Simulation summary

formula  case  theory  remark  E_th (thermochemical, 0 K) [eV]
the gas-phase dissociative electron attachment e⁻ + SnMeCl → SnCl⁻ + CH3  -  PBE0-D3(BJ)//ωB97X-D3(BJ)  not checked against measurements  0.94
gas-phase dissociative ionization e⁻ + CoMe(CO)2 → Co(CO)2⁺ + CH3 + 2 e⁻  -  ωB97M-V//ωB97X-D3(BJ)  not checked against measurements  8.61
gas-phase dissociative ionization e⁻ + SiH2(NMe2) → SiH(NMe2) + H⁺ + 2 e⁻  -  CCSD(T)//ωB97X-D3(BJ)  not checked against measurements  15.70
Cl⁺ fragment ion production via e⁻ + NiCl₂ → NiCl + Cl⁺ + 2e⁻ in the gas phase  -  B2GP-PLYP-D3(BJ)//ωB97X-D3(BJ)  not checked against measurements; spin-contaminated; an electronic state is unsure  17.17
gas-phase dissociative ionization e⁻ + RuCp(SiH3)(CO)2 → Ru(SiH3)(CO)2⁺ (rearranged) + Cp + 2 e⁻  -  r²SCAN-D4//ωB97X-D3(BJ)  not checked against measurements  11.64
gas-phase dissociative electron attachment e⁻ + BHMeCl → BMeCl + H⁻  -  r²SCAN-D4//ωB97X-D3(BJ)  not checked against measurements  3.52
the gas-phase ion-pair formation e⁻ + RuCl3 → RuCl2⁺ + Cl⁻ + e⁻  -  B2GP-PLYP-D3(BJ)//ωB97X-D3(BJ)  not checked against measurements  8.55
the gas-phase ion-pair formation e⁻ + MoMeCl2 → MoCl2⁻ + CH3⁺ + e⁻  -  PBE0-D3(BJ)//ωB97X-D3(BJ)  not checked against measurements  10.07
gas-phase dissociative electron attachment e⁻ + Ta(NtBu)(NEtMe) → Ta(NEtMe) + NtBu⁻  -  ωB97M-V//ωB97X-D3(BJ)  not checked against measurements  5.52
gas-phase dissociative electron attachment e⁻ + ZnCl(OMe) → Zn(OMe)⁻ + Cl  -  B2GP-PLYP-D3(BJ)//ωB97X-D3(BJ)  not checked against measurements  2.78
dissociative attachment process e + CF₃OCF=CF₂ → F⁻ + CF₂OCFCF₂ in the gas phase  parent molecule: perfluoro(methyl vinyl ether)  r²SCAN-D4//ωB97X-D3(BJ)  not checked against measurements  2.02
the gas-phase dissociative electron attachment e⁻ + TeI → Te⁻ + I  -  ωB97M-V//ωB97X-D3(BJ)  not checked against measurements  -0.21
gas-phase dissociative ionization e⁻ + GaMe(PH3) → Ga(PH3) + CH3⁺ + 2 e⁻  -  ωB97M-V//ωB97X-D3(BJ)  not checked against measurements  12.36
CF₃⁻ + Mg(CF₃) fragmentation channel in DEA to gaseous Mg(CF₃)₂  -  r²SCAN-D4//ωB97X-D3(BJ)  not checked against measurements  0.95
gas-phase dissociative electron attachment e⁻ + BMeI2 → BI2⁻ + CH3  -  PBE0-D3(BJ)//ωB97X-D3(BJ)  not checked against measurements  2.55
e + S(O)H → H + SO+ + 2e (dissociative ionization, gas phase)  -  CCSD(T)//ωB97X-D3(BJ)  not checked against measurements  12.71
gas-phase dissociative electron attachment e⁻ + V(OMe)2 → V(OMe) + OCH3⁻  -  r²SCAN-D4//ωB97X-D3(BJ)  not checked against measurements  3.24
gas-phase dissociative electron attachment e⁻ + Ru(OMe)2 → Ru(OMe) + OCH3⁻  -  ωB97M-V//ωB97X-D3(BJ)  not checked against measurements  1.84
reaction MoFCl₄(g) + e⁻ → MoFCl₃⁻(g) + Cl(g)  -  r²SCAN-D4//ωB97X-D3(BJ)  not checked against measurements  -0.03
e + InClI → Cl + InI+ + 2e (dissociative ionization, gas phase)  -  CCSD(T)//ωB97X-D3(BJ)  not checked against measurements  10.72
gas-phase dissociative electron attachment e⁻ + Te(OMe)2 → Te(OMe) + OCH3⁻  -  CCSD(T)//ωB97X-D3(BJ)  not checked against measurements  0.91
dipolar dissociation (DD) channel e⁻ + ZrCl₃Br → Br⁻ + [ZrCl₃]⁺ + e⁻ (gas phase)  -  ωB97M-V//ωB97X-D3(BJ)  not checked against measurements  8.75
gas-phase ion-pair formation e⁻ + SiMe2(nPr) → SiMe2⁻ + nPr⁺ (rearranged) + e⁻  -  r²SCAN-D4//ωB97X-D3(BJ)  not checked against measurements  9.20
reaction Si(O)HBr(g) + e⁻ → SiOBr⁻(g) + H(g)  -  B2GP-PLYP-D3(BJ)//ωB97X-D3(BJ)  not checked against measurements  0.20